Formula & Space group & Theory & Average interband contribution to Im(ε) in the 800–2500 nm range \\
\hline
tetragonal V4NiRu5 & P4/mmm & r2SCAN & 61 \\
tetragonal Mg4ScS5 & I4/mmm & r2SCAN & 1.1 \\
tetragonal BaIr4Ge6 & I-42m & r2SCAN & 8.8 \\
hexagonal ZrTiGa & P63/mmc & r2SCAN & 26 \\